{"compound": "molybdenum silicide (Mo₃Si)", "space_group": "No. 223", "system": "palladium impurity atoms dissolved, rich limits from the elemental reference phases or the onset of spontaneous vacancy formation, neglecting secondary compound phases", "method": "RPBE on r2SCAN geometries", "remark": "not checked against measurements", "equilibrium activation energy for diffusion by the interstitial mechanism, relative to its most stable site (Mo-rich limit) [eV]": 6.72, "equilibrium activation energy for diffusion by the interstitial mechanism, relative to its most stable site (Si-rich limit) [eV]": 5.95}
{"compound": "niobium nitride (Nb₄N₃)", "space_group": "No. 139", "system": "Cd diffusion by exchange with a vacancy, replacing niobium, with a niobium-site vacancy as its partner", "method": "PBEsol on r2SCAN geometries", "remark": "the same calculation in r2SCAN missed its lab check", "Q at fixed vacancy concentration [eV]": 3.26}
{"compound": "a 4-atom Nb cluster on α-cristobalite SiO2(101) with 4.9 single silanols per nm²", "system": "lowest form found, unreacted with the surface", "method": "rev-vdW-DF2", "remark": "the same calculation in r2SCAN+rVV10 missed its lab check; may include a change of the surface itself; rests on an intact structure that is metastable against reacting with the surface; a lower structure may have been missed", "average adatom–adatom binding energy per atom of the cluster, isolated-adatom reference (positive = attractive) [eV]": 3.18, "single-atom removal energy, referenced to an isolated adatom on the surface [eV]": 4.19, "E_f/atom, referenced to the bulk metal [eV]": 3.12, "reaction energy for dissociation into adsorbed fragments of 2 and 2 atoms [eV]": 3.93}
{"compound": "unmodified platinum (111)", "system": "ordered monolayer of the sulfonic acid C10H5F17O3S (R-SO3H → RSO3* + ½ H2, R = 1H,1H,2H,2H-perfluorodecyl), 3.75 molecules per square nanometre, with 1 in the computational cell", "method": "rev-vdW-DF2", "remark": "this kind of calculation missed its lab check; such changes were mostly too negative; includes a rearrangement of the surface", "work function difference (coated minus uncoated) [eV]": -0.59}
{"compound": "diamond cubic Si", "space_group": "No. 227", "system": "Pt_Si-Zn_Si, charge 0, atom: Si with 1 Pt at 2.35 Å and 3 Si at 2.37 to 2.38 Å, 2.3 Å from the defect", "method": "HSE06 ΔSCF on r2SCAN geometries", "remark": "such values missed their lab check; one k-point can split like atoms by about 0.3 eV; the frozen core may make Si's shifts 10 to 20% too large", "Si 2p core-level shift relative to the perfect crystal [eV]": 0.29}
{"compound": "the gas-phase protolysis W(NH2)3F3 + NH3 → W(NH2)4F2 + HF", "method": "ωB97M-V//ωB97X-D3(BJ)", "remark": "this method missed its lab check on transition metals' reaction enthalpies", "ΔH_rxn at 298 K [kJ/mol]": 84.6, "reaction free energy ΔG at 100 °C and 1 bar [kJ/mol]": 85.8, "reaction free energy ΔG at 200 °C and 1 bar [kJ/mol]": 86.1, "reaction free energy ΔG at 300 °C and 1 bar [kJ/mol]": 86.1, "reaction free energy ΔG at 400 °C and 1 bar [kJ/mol]": 86.0}
{"compound": "CdF₂(111)", "system": "reaction Cd(Me2amd)* + F* → Cd vacancy + CdF(Me2amd)(g) (Me2amd = N,N'-dimethylacetamidinate) at a top Cd atom (originally bonded to 7 F), 1.50 nm² surface cell", "method": "RPBE//r2SCAN+rVV10", "remark": "not checked against measurements; a state may be metastable", "E_des(etch product) [eV]": 1.38}
{"compound": "a shorted capacitor of polar (Pca21) Hf0.5Zr0.5O2 (001) between Mo(110) electrodes", "system": "8 cation planes thick, ordered alloy, bcc Mo strained to fit the film, abrupt single-domain model, polarization counted from cubic fluorite, with Mg in place of all the outermost cations and 1 O removed for each outermost cation at its top interface, polarized away from the top interface", "method": "r2SCAN+rVV10", "remark": "not checked against measurements; the film became distorted at an interface", "internal electric field along the film normal (positive along the polarization) [MV/cm]": -6.3}
{"compound": "monoclinic HfO2", "space_group": "P21/c", "system": "Mg on Hf's site next to Nb on Hf's site, charge -2, spin 1/2, about C1 symmetry, nucleus: Hf with 7 O at 1.99 to 2.28 Å, 3.38 Å from the atom with the most spin", "method": "DD-PBE0 on HSE06 geometries", "remark": "hardly checked against measurements for such a metal; the isotropic part lacks core polarization", "isotropic component of the ¹⁷⁷Hf hyperfine tensor [MHz]": 28.6, "axial part (A∥ − A_iso)/2 of the ¹⁷⁷Hf hyperfine tensor [MHz]": 0.64}
{"compound": "reactant complex of the gas-phase abstraction Ru(C2H5)Cp(CO)2 + F → Ru(CH3CH)Cp(CO)2 + HF", "system": "S = 1/2", "method": "ωB97X-D3(BJ)", "C-H bond length (bond that breaks during the reaction) [Å]": 1.10, "Mayer bond order of the C–H bond broken in the reaction": 0.91, "distance between the F and H atoms that become bonded in the reaction [Å]": 2.23, "Mayer bond order of the new F–H bond made by the reaction": 0.00}
{"compound": "uncoated rutile-phase TiO₂(110)", "system": "ordered monolayer of the phosphonic acid C12H24F3O3P (R-PO(OH)2 → RPO3H* + H*, R = 12,12,12-trifluorododecyl, H* on a surface anion), 3.92 molecules per square nanometre, with 3 in the computational cell", "method": "rev-vdW-DF2", "remark": "sensitive to the slab's thickness; not every molecule is bonded to the surface; protons moved, so the layer isn't quite the equation's product", "number of gauche dihedrals in the tail chains [per cell]": 0, "mean molecule–substrate bond count [per molecule]": 1.33, "mean d(O_mol–Ti_surf) [Å]": 2.04}
{"compound": "thermal ALD of Ni2Al3 on Al-terminated Ni2Al3(10-11) from Ni(CH2CHCH2)Cp, then AlH(CH3)2", "system": "doses: 10 Pa for 2 s then 100 Pa for 10 s, with 5 s purges", "method": "a mean-field microkinetic model on r2SCAN+rVV10//rev-vdW-DF2 (worse than guessing on published processes)", "remark": "this model missed its lab check; growth from the precursor alone may be false; the model has no sink for the precursor's carbon, so any that stays limits growth; the cycles deposit an excess of the co-reactant's metal, with solid C favoured; the co-reactant alone keeps depositing its own metal", "net growth per cycle of aluminum at a deposition temperature of 200 °C [atoms/nm²]": 1000, "net growth per cycle of nickel at a deposition temperature of 200 °C [atoms/nm²]": 0.00, "net growth per cycle of aluminum at a deposition temperature of 400 °C [atoms/nm²]": 37000, "net growth per cycle of nickel at a deposition temperature of 400 °C [atoms/nm²]": 0.00}
{"compound": "HfO₂:(Si,Ti) in the polar Pca2₁ phase, on 6.25% and 6.25% of cation sites respectively", "system": "fully relaxed, one Hf₂₈Si₂Ti₂O₆₄ special quasirandom structure (SQS), single-domain, x_1 along the long axis and x_3 along P, with P referenced to fluorite", "method": "LDA", "remark": "not checked against measurements; the polar phase is strongly distorted", "d33,f of a substrate-clamped film along the c axis [pm/V]": -6.89}
{"compound": "the reaction CH3CH2OH* → CH3CH2O* + H* on Ru(0001) precovered with 2.9 CH2CHCH2 per nm²", "system": "1.02 nm² cell", "method": "harmonic transition-state theory on RPBE//rev-vdW-DF2", "remark": "the reactant is unbound in this method, so this means little", "log10 k_fwd (s⁻¹) at 200 °C": 7.3, "log10 k_fwd (s⁻¹) at 300 °C": 8.2, "log10 k_fwd (s⁻¹) at 400 °C": 8.8}
{"compound": "Ir", "space_group": "No. 225", "system": "Ir-site Be at the energy barrier top for 1/6[11-2] shear on (111)", "method": "RPBE on r2SCAN geometries", "remark": "not checked against measurements", "E_seg at the near-fault site favoured by r2SCAN but not by this method, negative for binding [eV]": -0.077}
{"compound": "extra silver atom in sp² amorphous BN", "system": "total cell charge -1, mean over cells of the lowest-energy site", "method": "r2SCAN", "remark": "this method missed its lab check; the glass is a bond-switching model; the guest binds to a flaw of the glass in some cells; charge or spin leaves the guest in some cells", "nearest-neighbour distance from Ag [Å]": 2.22}
{"compound": "I adatom on the Ni-terminated (100) facet of δ-Ni₂Si, with lattice parameters b < a < c and 5.7 Cl atoms per nm² preadsorbed", "system": "surface cell area 1.05 nm²", "method": "rev-vdW-DF2", "d_min(I–Ni), adsorbate I to surface Ni [Å]": 2.49}
{"compound": "vapor-phase abstraction reaction of Al(CH₃)₃ with fluorine atoms producing Al(CH₂)(CH₃)₂ and HF", "method": "ωB97X-D3(BJ)", "net atomic charge of Al in the first product by Hirshfeld partitioning [e]": 0.56, "length of the newly formed F–H bond in the second product [Å]": 0.93, "Mayer bond order (MBO) of the newly formed F–H bond in the second product": 0.97, "partial atomic charge of fluorine in the second product (Hirshfeld method) [e]": -0.22}
{"compound": "an O vacancy near the interface of orthorhombic Hf0.5Zr0.5O2(100) on amorphous SiO2", "system": "3.0 Å into the orthorhombic Hf0.5Zr0.5O2 from interface 1, total charge +2, reaction: H in the O vacancy + H on a nearby anion → the vacancy + H2", "method": "r2SCAN", "remark": "one path at one site in one model; not checked against measurements", "back-reaction barrier, Eb,rev [eV]": 0.36}
{"compound": "crystalline Al₂O₃", "space_group": "R-3c", "system": "etch reaction 1/2 Al2O3(s) + 3 HCl(g) + 2 PEt3(g) → AlCl3(PEt3)2(g) + 1.5 H2O(g)", "method": "ωB97M-V//r2SCAN+rVV10", "remark": "only r2SCAN+rVV10 has a lab check's verdict", "ΔE_rxn per atom removed (overall reaction) [eV]": -0.80}
{"compound": "zinc-blende GaAs", "space_group": "F-43m", "system": "Be on Ga's site next to a vacancy of As, net spin 1 μB at charge +1 and 0 μB at charge 0, in a metastable form at charge +1 and 0", "method": "r2SCAN", "remark": "one charge is never the lowest (negative U); one vibration describes it poorly; one charge would lose its carrier to a band; from an extrapolated curve; such barriers missed their lab check, and real ones can be far lower", "electron capture barrier from Marcus theory (initial charge state +1) [eV]": 0.07, "classical hole trapping barrier from configuration-coordinate potential energy curves, defect charge 0 before capture [eV]": 0.25, "Marcus barrier for valence-band hole capture by the 0 charge state [eV]": 0.22}
{"compound": "gaseous MnCp(CO)(N2)⁻", "system": "doublet, anion of: carbonyl(cyclopentadienyl)(dinitrogen)manganese", "method": "ωB97X-D3(BJ)", "zero-point vibrational energy [eV]": 2.714}
{"compound": "dissociation of an isolated WCl₄Br molecule into WCl₄ and Br⁻ upon capture of a free electron", "method": "CCSD(T)//ωB97X-D3(BJ)", "remark": "not checked against measurements; some of this molecule's thresholds have a large triples correction", "reaction threshold energy from thermochemistry at 0 K [eV]": -1.15}
{"compound": "adsorbate-free cubic-phase TaN(100) with structural distortion", "system": "surface Ta atom (bonded to 5 N, and to S of the adsorbate; 0.6 Å below the adsorbate-free surface's top heavy atom) beside intact adsorbed BuSH, 0.65 nm⁻² coverage", "method": "RPBE ΔSCF on r2SCAN+rVV10 geometries", "remark": "its lab check passed, but had no case like this; the thin slab distorts; the surface is metastable, as it has a lower form; the slab is probably too thin, so it may be 0.4 eV off", "Ta 4f7/2 CLS relative to the substrate component [eV]": -0.22}